DFT results

When AlVO4 (P-1) is calculated with r2SCAN+U, the V/N is 11.8 Å3/atom.
We ran phonons alone in r2SCAN, at 300 K on ScTi4N5 (Immm) and found that its electron λ_mfp (300 K, r2SCAN, any SOC correction applied) is 3.9 nm and its resistivity due to electron-phonon scattering at 300 K is 24.12 micro-ohm cm.